{"formula": "an extra H atom in amorphous Ta50Si20N30", "case": "mean over cells", "xc": "r2SCAN on a learned potential's geometries", "remark": "a learned potential made the glass; too high, as those sites weren't relaxed in DFT", "median ΔE_site of the other sites above the global-minimum site [eV]": 0.91}
{"formula": "an extra H atom in amorphous W2C", "case": "mean over cells", "xc": "r2SCAN on a learned potential's geometries", "remark": "a learned potential made the glass; too high, as those sites weren't relaxed in DFT", "median ΔE_site of the other sites above the global-minimum site [eV]": 0.84}
{"formula": "an extra C atom in amorphous Ti35Si22N43", "case": "mean over cells", "xc": "r2SCAN on a learned potential's geometries", "remark": "a learned potential made the glass; too high, as those sites weren't relaxed in DFT", "median ΔE_site of the other sites above the global-minimum site [eV]": 2.65}